Calculated properties

At the LAK level, a neutral missing Si atom (v_Si) (site 8 of 8) in GeSi₂ (space group P3m1, #156) (Ge-rich case, periodic cell with 48 atoms) (remark: doubtful: it includes the strain energy of another functional's geometry) shows a formation energy of 2.94 eV.
At the PET-OMAD-S (machine-learned potential) level, a neutral Te antisite on the Se site (Te_Se) (site 1 of 3) in ordered NbSe₁.₅Te₀.₅ (space group P3m1, #156) ((0001) biaxial strain ε = +1%, 24-atom cell, relative to the pure elements) (remark: doubtful: it includes the strain energy of another functional's geometry) shows a formation energy of 0.63 eV.
In experiments on bulk Rh (Fm-3m), the band gap is 0 eV (a metal, no gap). At the DFT-PBE level, the (0001) face of hexagonal close-packed rhodium (13.2 Å thin film) shows a computed band gap of 0.00 eV.
At the HSEsol level, the (112̄0) face of aluminum monoxycarbide (space group P6̄m2, #187) (3.5 Å thin film) shows a computed band gap of 3.10 eV.
At the HSE06@PBE level, the (1 0 0) face of perovskite barium zirconium sulfide (3.5 Å thin film) shows an electron affinity of 3.47 eV.
According to DFT-PBEsol, the (11-20) surface of GeSiCSn (space group P3m1) (5.6 Å film) has a surface energy of 1.08 J/m2.
According to DFT-PBEsol, Sr3CuFe2O6 (space group Pmmm) has a density of states within about 0.4 eV of the Fermi level of 0.316 states/eV per atom, a spin polarisation near the Fermi level of -60.12 % and a largest spin moment on one atom of 2.651 μB.
According to DFT-PBE, the (0 1 0) face of ordered Sn₀.₅Ge₀.₅O₂ (space group P2₁/c, #14) (4.7 Å thin film) has a surface energy of 0.86 J/m2.
At the DFT-r2SCAN level, Hg substituting for Cd in CdO (space group Fm-3m) (1 in 16) shows a lattice constant a of 4.735 Å, a mean distance from the doped site to its 6 nearest neighbours of 2.418 Å and a change in volume per atom of 0.651 %.
At the DFT-r2SCAN level, In₃PAs₂ (space group Pmm2, #25) shows a volume of 27.5 Å³/atom.
According to SevenNet-0 (machine-learned potential), a neutral missing Ge atom (v_Ge) in ordered Si₀.₅Ge₀.₅O₂ (space group Cmmm, #65) (supercell size: 24 atoms, reference: pure elements) has a formation energy of 10.92 eV.
According to DFT (LDA), S substituting for N (S_N) (site 5 of 5) in YSc₃InN₅ (space group R3m, #160) (sublattice concentration 1/20) (remark: doubtful: it includes the strain energy of another functional's geometry) has a substitution energy of 1.08 eV.
According to DFT-r2SCAN, pyrite palladium diselenide (remark: doubtful: it includes the strain energy of another functional's geometry) has a formation energy of -0.27 eV/atom.
At the SevenNet-0 (machine-learned potential) level, ordered Hf₀.₂₅Zr₀.₂₅Ti₀.₅Si₂ (space group Cm, #8) shows a formation energy of -0.60 eV/atom.
According to PET-MAD-S 1.6 (machine-learned potential), the (110) surface of YAlSi (space group Cmcm) (14.8 Å film) has a surface energy of 1.54 J/m2.
According to PBE+D3(BJ), ordered MoS₁.₅Te₀.₅ (space group Cm, #8) has a formation energy of -0.82 eV/atom.
At the r²SCAN+D3(BJ) level, GeSSe (space group P-3m1) shows a density of states within about 0.4 eV of the Fermi level of 0.151 states/eV per atom.
In the lab, AlN (P63mc) shows an ionisation energy of 9.5 eV (air-exposed epitaxial film, unchanged after sputter and anneal, synchrotron ARUPS). At the DFT-PBE level, the (1 1 0) face of zinc blende aluminum nitride (13.9 Å thin film) shows an ionization potential of 5.62 eV.
At the DFT-PBEsol level, a two-dimensional crystal of Fe₂AsPTe₆ shows a computed band gap of 0.00 eV.
According to DFT (LDA), a two-dimensional crystal of Hf₂SnS₆ (space group C2/m, #12) (2 monolayers) has a hole mass (harmonic mean over directions) of 0.343 m_e.
At the DFT-PBE level, a neutral Hf antisite on the Zr site (Hf_Zr) in a sheet of ordered Hf₀.₅Zr₀.₅S₂ (supercell size: 36 atoms, reference: pure elements) (remark: doubtful: it includes the strain energy of another functional's geometry) shows a formation energy of -0.03 eV.
At the rev-vdW-DF2 level, a neutral missing Zr atom (v_Zr) (site 1 of 4) in HfZr₄C₂N₃ (space group Cm, #8) (30-atom supercell) shows a density of states within about 0.4 eV of the Fermi level of 0.215 states/eV per atom.
According to rVV10, a two-dimensional crystal of vulcanite copper monotelluride (2 monolayers) (remark: doubtful) has a work function of 4.72 eV.
According to rev-vdW-DF2, ordered PbZrSe₂.₅S₀.₅ (space group Pm, #6) has a volume of 26.9 Å³/atom.